Computed values

[DFT-r2SCAN] EuF2 [Pnma]: Debye average elastic wave velocity (vm) = 2.18 km s⁻¹, max. P-wave velocity VP over all directions = 4.41 km s⁻¹, lowest elastic wave velocity along any direction = 1.37 km s⁻¹, longitudinal acoustic impedance of the polycrystalline aggregate = 28.5 MRayl, minimum lattice thermal conductivity at 300 K (Cahill model) = 0.69 W/m·K